Task: estimate the anisotropic Eliashberg theory in PBEsol result for Zr2TiN3 (No. 71).
Answer: critical temperature within the anisotropic Migdal–Eliashberg formalism 11.5 K